Computed values

PET-OMat-S (machine-learned potential) run on Cu4SnAs10 (space group R3m) (remark: without LO-TO splitting) finished: maximum zone-center phonon frequency (no LO-TO splitting) = 259 cm^-1